Simulation summary

* HfF3-NH2 + HF2⁻ reaction in water (Hf–N cleavage, cluster model of an oxidized Hf nitride surface), 3 further explicit waters, etchant at 1 mol/L, a path on which the metal first binds the new group: ωB97M-V/SMD//B3LYP-D4 (remark: this method missed its lab check; the change with temperature is unreliable; the metal has fewer neighbors than in many solids, so may react far more easily than its film; the metal may hold too few waters; ωB97M-V's barriers on metals are below measured ones) Gibbs energy barrier at 80 °C (largest rise from the reactants or any minimum reached first) 46.0 kJ/mol, log10 of the Eyring rate per bond in s⁻¹ (80 °C, 1 mol/L of etchant) 6.1